| Compound | System | Theory | Remark | Result |
|---|---|---|---|---|
| NiAl (CsCl prototype), Σ5 (310)[001] symmetric tilt GB, Co on Al site | 1 solute atom per 0.78 nm² | DFT-PBEsol | not checked against measurements | solute binding energy at the most stable site relative to a substitutional site in bulk NiAl, negative if bound -0.42 eV |
| the reaction MoCl5* + B* → MoCl4* + BCl* on Mo(110) precovered with 23.2 B per nm² | 1.12 nm² cell | rev-vdW-DF2 | this method puts whole depositions too far uphill; an adsorbed state may be short-lived | ΔE_rxn (species adsorbed separately) -3.08 eV |